Ti₂Co (Cmcm) by r²SCAN => real part of the dielectric function at 633 nm 2.1, optical dielectric constant (imaginary part, 633 nm) 26
ScMn₂Sn₂ (I4/mmm) by r²SCAN => real part of the dielectric function at 633 nm 0.72, optical dielectric constant (imaginary part, 633 nm) 17
BaPuTi₂O₆ (P4/mmm) by r2SCAN+U => real part of the dielectric function at 633 nm 3.8, optical dielectric constant (imaginary part, 633 nm) 0.47
Sr₂Ag₂Zn₁₅ (R-3m) by r²SCAN => real part of the dielectric function at 633 nm -13, optical dielectric constant (imaginary part, 633 nm) 22
La₂YInN (P4/mmm) by r2SCAN+rVV10 => real part of the dielectric function at 633 nm -1.5, optical dielectric constant (imaginary part, 633 nm) 17
NiRhAs₄ (P2₁/c) by r²SCAN => real part of the dielectric function at 633 nm 12, optical dielectric constant (imaginary part, 633 nm) 29
Y₅PtTe₄ (I4/mmm) by r2SCAN+rVV10 => real part of the dielectric function at 633 nm 2.5, optical dielectric constant (imaginary part, 633 nm) 4.0
Pd₂PtTe₄ (C2/m) by r²SCAN => real part of the dielectric function at 633 nm -12, optical dielectric constant (imaginary part, 633 nm) 15
Ba2LaCu6 (P6/mmm) by r²SCAN => real part of the dielectric function at 633 nm -5.9, optical dielectric constant (imaginary part, 633 nm) 11
ScZrFeNi (F-43m) by r²SCAN => real part of the dielectric function at 633 nm -0.35, optical dielectric constant (imaginary part, 633 nm) 19
Ba₂Pd₂Sn (C2/c) by r²SCAN => real part of the dielectric function at 633 nm 0.59, optical dielectric constant (imaginary part, 633 nm) 14
Sc₅IrAu₂ (Pbam) by r²SCAN => real part of the dielectric function at 633 nm 0.31, optical dielectric constant (imaginary part, 633 nm) 17